{"formula": "AlHf2IrLi2PtSn", "sg": "#160", "case": "temperature: 300, doping: 20", "xc": "r²SCAN with spin-orbit coupling", "transport effective mass of electrons for n = 10²⁰ cm⁻³ at 300 K [m_0]": 2.83, "peak thermoelectric power factor (PF) for electrons at 300 K with a constant relaxation time of 10 fs [μW/(cm K²)]": 26.6, "best-axis power factor S²σ at optimal electron doping at 300 K for a relaxation time of 10 fs [μW/(cm K²)]": 34.1, "inertial (conductivity) effective mass at 300 K with 10²⁰ holes/cm³ [m_0]": 1.15, "peak thermoelectric power factor (PF) for holes at 300 K with a constant relaxation time of 10 fs [μW/(cm K²)]": 39.1, "p-type PF_max (best axis, 300 K, τ = 10 fs) [μW/(cm K²)]": 43.0}
{"formula": "Hg2Na2Te3", "sg": "#166", "case": "temperature: 300, doping: 20", "xc": "r²SCAN with spin-orbit coupling", "transport effective mass of electrons for n = 10²⁰ cm⁻³ at 300 K [m_0]": 0.21, "inertial (conductivity) effective mass at 300 K with 10²⁰ holes/cm³ [m_0]": 1.17, "peak thermoelectric power factor (PF) for holes at 300 K with a constant relaxation time of 10 fs [μW/(cm K²)]": 8.3, "p-type PF_max (best axis, 300 K, τ = 10 fs) [μW/(cm K²)]": 10.0}